crystal	space group	method	result
C14H11NO3S	P-1	HSE06	calculated band gap 3.37 eV
Fe4 Rh1 V1	F-43m	r2SCAN	ωp 3.24 eV; rms electron group velocity at EF 2.00 ×10⁵ m/s; figure of merit ρ0λ 13.7 ×10⁻¹⁶ Ω m²; transport spin polarization 40 %
Au3 La2 Pd1 Si4	P-4m2	r2SCAN	imaginary dielectric function ε2 (interband only) at 3 eV 12; imaginary dielectric function ε2 (interband only) at 5 eV 7.3
Li2 Nb1 O6 U1	P21/c	r2SCAN+U	shortest Li–O distance 1.97 Å; shortest Nb–O distance 1.99 Å; shortest U–O distance 2.14 Å